DFT results

Compound & Case & Method & Remark & Result \\
\hline
aqueous hydrolysis of [GeF$_4$-F]⁻ at its Ge–F bond with the help of HF & associative pathway, 3 additional explicit waters, etchant concentration 1 mol/L & r²SCAN-D4/SMD//B3LYP-D4 & this method missed its lab check & relative Gibbs energy of the pre-reactive complex (25 °C, separated reactants as zero) 19.8 kJ/mol; free energy of the Ge–O bond-forming transition state TS1 relative to the isolated reactants at 25 °C 27.5 kJ/mol; ΔG of the adduct intermediate with respect to the separate reactants at 25 °C -25.9 kJ/mol; relative Gibbs energy of TS2 at 25 °C (Ge-F cleavage and 4 H transfers, separated reactants set to zero) 31.5 kJ/mol; G$_{rel}$ of the product complex (25 °C, reference: infinitely separated reactants) 21.5 kJ/mol \\
fluorinated wurtzite ZnO(10-10), with 11.9 F per nm² & reaction Zn* + 2 F* + 2 iPrOH(g) → Zn vacancy + Zn(OiPr)2(g) + 2 HF(g) at a top Zn atom (originally bonded to 4 F and 1 O), 1.34 nm² cell & HSE06-D3(BJ)//r²SCAN+rVV10 & r2SCAN+rVV10 missed its lab check on which materials etch; the surface is metastable, as it has a lower form & ΔE$_{rxn}$ per atom removed (overall reaction) 3.21 eV \\
a-SiCN:H with 39 at.% H (modeled as Si$_{36}$N$_{22}$C$_{28}$H$_{54}$) & reaction Si-H + CH3OH → Si-OCH3 + H2 of one molecule with one Si-H bond, Si–H 1.5 Å, one bond taken as typical, target Si bearing 1 H, 1 N and 2 C, outgoing H linked to 1 Si & transition-state theory on r²SCAN+rVV10 & not checked against measurements; the glass is a bond-switching model; no tunnelling or back reaction & log10 of the pre-exponential factor in s⁻¹ at 900 °C, including the zero-point contribution 11.3 \\
gaseous MoOS & name: oxosulfidomolybdenum & CCSD(T)//ωB97X-D3(BJ) & not checked against measurements & VEA 2.04 eV; electron affinity E(optimized neutral) − E(optimized anion) 2.36 eV; vertical detachment energy of the anion 2.58 eV \\
OH-terminated amorphous HfO$_2$ (6.7 OH nm⁻²) & reaction [C6H6N]* + HfCl4 → Cl* + [C6H6N]HfCl3 at a full inhibitor layer of aniline (bound by aniline + OH* → C6H6N* + H2O; 4.2 per nm²), less one molecule per cell,, 1.19 nm² supercell & ωB97M-V//r²SCAN+rVV10 & not checked against measurements; from a constrained structure, not a true saddle; one patch of a glass that a learned potential made; the products lie above the transition state & ΔE‡ relative to the separated reactants -0.45 eV \\
gas-phase dissociative electron attachment e⁻ + AsCl2(SMe) → AsCl(SMe) + Cl⁻ & - & PBE0-D3(BJ)//ωB97X-D3(BJ) & not checked against measurements & 0 K thermochemical threshold energy -0.33 eV \\
a 2-atom Rh cluster on bare Si0.5Ge0.5(100), with buckled dimers (p(2×2)) & lowest form found, including any reaction with the surface & r²SCAN+rVV10 & this method missed its lab check; an atom lies within the surface; it reacts with the surface, and a lower structure may well be missing & formation energy per atom with respect to bulk metal 0.42 eV; E$_{bind}$ per atom, free-atom reference (positive = stable) 5.37 eV \\
hexagonal GaN & interstitial Li diffusion, path: the lowest for long-range travel along one line, charge +1 & HSE06 & not checked against measurements & lowest principal value of the migration dipole tensor, P$_{saddle}$ − ⟨P$_{ground}$⟩ with the ground state averaged over its orientations (positive when it dilates the lattice) -2.4 eV; second-largest eigenvalue of the migration dipole tensor P$_{sad}$ − ⟨P$_{gs}$⟩, ground state averaged over its orientations, positive sign for dilation 4.0 eV; max. principal value of the migration dipole tensor, transition state minus orientational average of the ground state (> 0 for expansion) 4.0 eV \\